According to r2SCAN, LaRh5Si2 (space group #71) has a density of 9.17 g cm⁻³, an energy relative to competing phases of 18 meV/atom, an atomisation energy per atom of 5.90 eV per atom and a density of states at the Fermi level of 0.49 per eV per atom.

According to r2SCAN+rVV10, NaBiSe2 (space group #166) has a density of 6.14 g cm⁻³, an energy relative to competing phases of -77 meV/atom and an atomisation energy per atom of 3.13 eV per atom. As measured, NaBiSe2 (NaCl type, disordered cations, Fm-3m) has a density of 6.4 g/cm³ (powder, pycnometer).

At the r2SCAN level, Zn2SnS4 (space group I-42m) shows a density of 3.98 g cm⁻³, an energy relative to competing phases of 42 meV/atom and an atomisation energy per atom of 3.30 eV per atom.

According to r2SCAN+rVV10, Ca2BiCl (space group R-3m) has a density of 4.46 g cm⁻³, an energy relative to competing phases of 156 meV/atom and an atomisation energy per atom of 3.68 eV per atom.